Simulation summary

| Compound | Symmetry | System | Theory | Remark | Result |
|---|---|---|---|---|---|
| MgScZr2 | Pmm2 | - | PBEsol | - | transverse acoustic velocity v_T in polycrystalline form 2.688 km s⁻¹; θ_D from elastic constants 316.3 K |
| ordered Mg0.5Cd0.5Zr3 | Cmmm | - | LDA (VWN) | - | computed bandgap energy 0.00 eV |
| CoPtNiAl3 | P4/mmm | Li substituting for Ni, 1 in 8 | PBEsol | - | D(E) averaged from about 0.4 eV below to about 0.4 eV above E_F 0.431 states/eV per atom |
| Cu2SbPS6 | Cm | - | PBEsol | doubtful: the gap is so narrow that the bands may be inverted | hole effective mass m_h* harmonically averaged over directions 1.728 m0 |